{"formula": "polar orthorhombic hafnium dioxide", "sg": "Pca2_1, No. 29", "case": "La–Y complex (La_Hf–Y_Hf), charge -1, spin 1/2, about C1 symmetry, nucleus: O with 1 O at 2.12 Å, 3 Hf at 2.18 to 2.23 Å and 1 Y at 2.40 Å, 2.12 Å from the atom with the most spin", "xc": "PBEsol on HSE06 geometries", "remark": "this charge is never the stable one; the electron may be partly the host's own", "isotropic ¹⁷O hyperfine coupling a [MHz]": -42.5, "axial ¹⁷O hyperfine coupling b (A∥ = a + 2b) [MHz]": -51.7, "quadrupole coupling eQVzz/h of ¹⁷O [MHz]": -4.74, "net spin on the atom (in its Voronoi cell) [electrons]": 0.326}
{"formula": "θ-aluminium oxide", "sg": "C2/m, No. 12", "case": "vacancy–H complex (V_Al–H_i), charge -1, spin 1/2, on the Al site with 4 O at a mean 1.77 Å, about Cs symmetry, nucleus: O with 4 Al at 1.80 to 2.02 Å, 2.61 Å from the atom with the most spin, mean of 2 alike", "xc": "HSE", "isotropic ¹⁷O hyperfine coupling a [MHz]": -7.22, "axial ¹⁷O hyperfine coupling b (A∥ = a + 2b) [MHz]": -5.72, "quadrupole coupling eQVzz/h of ¹⁷O [MHz]": -0.98, "field-gradient asymmetry η": 0.63, "net spin on the atom (in its Voronoi cell) [electrons]": 0.030, "net s spin on the atom (in its PAW sphere) [electrons]": 0.001}
{"formula": "monoclinic zirconium oxide", "sg": "P2_1/c, No. 14", "case": "La–Nb complex (La_Zr–Nb_Zr), charge +1, spin 1/2, about C1 symmetry, nucleus: O with 1 O at 2.10 Å and 4 Zr at 2.21 to 2.51 Å, with the most spin", "xc": "HSE", "remark": "a lower, rearranged state exists", "isotropic ¹⁷O hyperfine coupling a [MHz]": -73.3, "axial ¹⁷O hyperfine coupling b (A∥ = a + 2b) [MHz]": -77.9, "quadrupole coupling eQVzz/h of ¹⁷O [MHz]": -7.47, "field-gradient asymmetry η": 0.02, "net spin on the atom (in its Voronoi cell) [electrons]": 0.482, "net s spin on the atom (in its PAW sphere) [electrons]": 0.012}
{"formula": "ordered Hf0.5Zr0.5O2", "sg": "Pc, No. 7", "case": "N–N complex (N_O–N_O), polar orthorhombic phase, Hf and Zr in alternate (001) planes, charge +3, spin 1/2, on the O site with 2 Hf and 1 Zr at a mean 2.11 Å and the O site with 2 Hf and 2 Zr at a mean 2.19 Å, about C1 symmetry, nucleus: O with 2 Zr at 1.97 to 2.15 Å and 1 Hf at 2.09 Å, 3.07 Å from the atom with the most spin", "xc": "r2SCAN on HSE06 geometries", "remark": "in a test radical the isotropic part was over 25% off the all-electron value", "isotropic ¹⁷O hyperfine coupling a [MHz]": -3.76, "axial ¹⁷O hyperfine coupling b (A∥ = a + 2b) [MHz]": -4.36}